halfway point between AbBcBbA BcCaCcB and AbBcBbA CaAbAaC stacking in a parallel bilayer of WSi2N4, at -4% biaxial strain, sites lettered from the bottom, anions in capitals by LDA (remark: not checked against measurements) → energy difference from the AbBcBbA BcCaCcB stacking 6.64 meV per unit cell, vdW gap d_vdW (atomic plane to atomic plane) 3.099 Å